DFT results

1. 3C-SiC (F-43m, No. 216), point defect Clᵢ, best-case growth conditions for incorporation, μ_Cl = -1.65 eV with the elemental standard state as zero: r2SCAN with HSE06 band edges (remark: a lower state may be missing; not checked against measurements) formation energy in the +1 charge state with the Fermi level at the valence band maximum 8.77 eV, formation energy in the 0 charge state with the Fermi level at the valence band maximum 10.91 eV, midgap formation energy 9.89 eV
2. cubic Sc2O3 (Ia-3), B on O's site, in the growth that favours it most, with chemical potentials relative to the elements of -1.35 eV for B and -6.43 eV for O: r2SCAN with HSE06 band edges (remark: not checked against measurements) formation energy in the +3 charge state with the Fermi level at the valence band maximum -7.61 eV, formation energy in the +2 charge state with the Fermi level at the valence band maximum -3.90 eV, formation energy in the 0 charge state with the Fermi level at the valence band maximum 4.21 eV, formation energy in the -1 charge state with the Fermi level at the valence band maximum 8.37 eV, formation energy in the -2 charge state with the Fermi level at the valence band maximum 13.74 eV, formation energy in the -3 charge state with the Fermi level at the valence band maximum 18.59 eV
3. wurtzite ZnO, point defect Arᵢ, best-case growth conditions for incorporation, μ_Ar = 0 eV with the elemental standard state as zero: r2SCAN with HSE06 band edges (remark: a lower state may be missing; not checked against measurements) formation energy in the 0 charge state with the Fermi level at the valence band maximum 5.21 eV, midgap formation energy 5.21 eV
4. Al₇BN₈ (Cm, No. 8), point defect Mo_{Al}, ordered alloy, Wyckoff 4b, NN: 4 N, d_avg = 1.90 Å, growth limit of lowest defect formation energy, Δμ(Mo) = 0 eV, Δμ(Al) = -2.17 eV vs. elements: r2SCAN with HSE06 band edges (remark: the host itself is unstable; the chemical potentials are unsure; not checked against measurements) formation energy in the +2 charge state with the Fermi level at the valence band maximum -2.74 eV, formation energy in the +1 charge state with the Fermi level at the valence band maximum -0.46 eV, formation energy in the 0 charge state with the Fermi level at the valence band maximum 2.97 eV, formation energy in the -1 charge state with the Fermi level at the valence band maximum 6.91 eV, formation energy in the -2 charge state with the Fermi level at the valence band maximum 11.12 eV, formation energy in the -3 charge state with the Fermi level at the valence band maximum 16.20 eV
5. c-BN, point defect Y_{B}, each chemical potential set to the energy per atom of the pure element: HSE06 (remark: a hybrid suits this metal reservoir poorly; not checked against measurements) formation energy in the +1 charge state with the Fermi level at the valence band maximum 9.42 eV
6. As₂Se₃ (C2/m, No. 12), point defect O_{Se}, 4i Wyckoff site, 3 As neighbours, mean distance 2.64 Å, most favourable growth conditions, Δμ_O = -2.17 eV and Δμ_Se = -0.2 eV relative to the elemental phases: r2SCAN+rVV10 with HSE06 band edges (remark: not checked against measurements) formation energy in the +2 charge state with the Fermi level at the valence band maximum 1.24 eV, formation energy in the -1 charge state with the Fermi level at the valence band maximum 1.90 eV
7. orthorhombic Ta₃N₅, point defect Mg_{Ta}, Wyckoff position 8f, coordinated by 6 N at 2.09 Å on average, μ_Mg − μ_Mg(element) = -1.96 eV and μ_Ta − μ_Ta(element) = -1.68 eV: r2SCAN with HSE06 band edges (remark: not checked against measurements) formation energy in the +1 charge state with the Fermi level at the valence band maximum 3.71 eV, formation energy in the 0 charge state with the Fermi level at the valence band maximum 4.63 eV, formation energy in the -2 charge state with the Fermi level at the valence band maximum 7.13 eV, formation energy in the -3 charge state with the Fermi level at the valence band maximum 7.72 eV, midgap formation energy 4.32 eV
8. c-In₂O₃, point defect Clᵢ, best-case growth conditions for incorporation, μ_Cl = -1.2 eV with the elemental standard state as zero: r2SCAN with HSE06 band edges (remark: a lower state may be missing; not checked against measurements) formation energy in the +2 charge state with the Fermi level at the valence band maximum 2.73 eV, formation energy in the +1 charge state with the Fermi level at the valence band maximum 3.19 eV, formation energy in the 0 charge state with the Fermi level at the valence band maximum 4.93 eV, formation energy in the -1 charge state with the Fermi level at the valence band maximum 6.77 eV, midgap formation energy 4.50 eV